DFT results

crystal  space group  system  functional  result
tetragonal CaFeSn$_{3}$  I4mm, tetragonal  neutral vacancy on the Sn sublattice (V$_{Sn}$) (2-fold site), 25-atom cell  AM05  DOS within ~0.4 eV of E$_{F}$ 0.785 states/eV per atom; spin polarization P close to the Fermi level -43.01 %; net spin magnetization integrated over the cell 9.672 μB; maximum local spin moment 2.241 μB
monoclinic Rh$_{3}$PtGa$_{2}$  P2/m, monoclinic  -  DFT-PBEsol  DOS within ~0.4 eV of E$_{F}$ 0.695 states/eV per atom
orthorhombic AgCu$_{4}$Al$_{3}$  Pmma, orthorhombic  neutral Ag on the Al site (Ag$_{Al}$) (site 1 of 3), 32-atom cell  DFT-PBEsol  DOS within ~0.4 eV of E$_{F}$ 0.249 states/eV per atom
trigonal InSnBi  P3m1, trigonal  -  OFR2  DOS within ~0.4 eV of E$_{F}$ 0.543 states/eV per atom
tetragonal HfZrMoRh  P4mm, tetragonal  Pd substituting for Rh (Pd$_{Rh}$), 1 in 8  DFT-PBEsol  DOS within ~0.4 eV of E$_{F}$ 0.767 states/eV per atom
orthorhombic ZrCo$_{3}$Ni$_{3}$Si$_{6}$  Cmm2, orthorhombic  -  DFT (LDA)  DOS within ~0.4 eV of E$_{F}$ 0.674 states/eV per atom
hexagonal Hf$_{3}$O  P6$_{3}$22, hexagonal  F substituting for O (F$_{O}$), 1 in 6  DFT-HSE06  DOS within ~0.4 eV of E$_{F}$ 0.386 states/eV per atom
ZrNbCN  Pmm2  Se substituting for N (next to 4 Nb and 2 Zr), 1 in 8  DFT-PBEsol  DOS within ~0.4 eV of E$_{F}$ 0.287 states/eV per atom